Ga-doped polar orthorhombic Hf0.5Zr0.5O2 (Pca2₁) with Ga on 12.5% of cation sites and charge-compensating vacancies on 3.12% of O sites, (111)-oriented film at 0% biaxial strain, single Hf14Zr14Ga4O62 special quasirandom structure; DFT-PBEsol (remark: not checked against measurements); a-axis lattice constant: 5.237 Å; cell parameter b: 5.001 Å; cell length c: 5.079 Å
bcc Mo(110) / 28.3 O atoms per nm² / bcc W(110) junction, layers bottom-up, max. strain 0.3%, close-packed directions parallel; PBEsol + Landauer transport (remark: the same calculation in r2SCAN missed its lab check on sharp joins of pure metals; an idealized interface; its magnetic state is unsure); areal resistance: 14.8 fΩ m²; R̄ (incident from bottom Mo): 94.7 %; mean reflection coefficient for electrons arriving from the top W layer: 92.9 %; Landauer G/A: 0.06340 ×10¹⁵ S/m²